Relaxed structures from a DFT study of As on Te's site in BiSbTe3 (P2/m)

They can include metastable forms and reference structures, such as a clean host or a free molecule. Learned potentials proposed many of the starting structures, and made any amorphous part.

A periodic cell (AsBi10Sb10Te29, net moment 1 μB), relaxed in DD-RSH-CAM:
50
Lattice="-7.5259 8.6777 0.0044 5.0161 4.3389 10.3884 2.5098 8.6777 -10.3928" pbc="T T T"
Bi -2.492 13.039 -8.368
Sb 1.442 10.88 -8.259
Te 0.146 8.675 -6.695
As 3.69 10.857 -6.697
Te 0.123 13.019 -6.687
Te -3.804 15.197 -6.63
Te -1.204 6.509 -3.768
Te -1.199 10.845 -3.773
Te -1.198 15.178 -3.779
Te 2.423 8.7 -3.727
Te -5.11 13.03 -3.71
Te 2.436 13.009 -3.724
Bi 5.046 13.001 -2.063
Sb 1.244 6.487 -2.02
Bi -2.51 8.666 -2.04
Sb -6.292 10.835 -2.025
Sb 1.255 10.821 -2.042
Bi -2.496 13.012 -2.046
Sb 1.292 15.159 -1.999
Bi -2.503 17.299 -2.039
Te 0.012 4.358 -0.023
Te -3.77 6.512 -0.03
Te 0.007 8.675 -0.017
Te -3.759 10.849 -0.017
Te 3.768 10.842 -0.005
Te 0.011 13.015 -0.003
Te -3.757 15.18 -0.027
Te 3.75 15.181 -0.036
Te 0.012 17.345 -0.015
Sb -1.268 6.541 1.989
Bi 2.502 8.665 2.026
Sb -1.248 10.867 1.988
Sb 6.307 10.868 1.991
Bi 2.528 13.04 2.026
Sb -1.26 15.18 1.983
Bi 2.4 4.218 2.148
Bi -5.119 8.846 2.151
Te -2.437 8.692 3.687
Te 5.118 8.664 3.673
Te 1.214 10.842 3.735
Te -2.429 12.981 3.686
Te 1.208 15.188 3.734
Te 1.176 6.49 3.763
Te 3.816 6.51 6.618
Te -3.715 10.843 6.618
Te -0.095 8.673 6.682
Te -0.093 13.03 6.682
Bi 2.493 8.693 8.376
Sb -1.277 10.83 8.365
Te -2.504 13.009 10.364
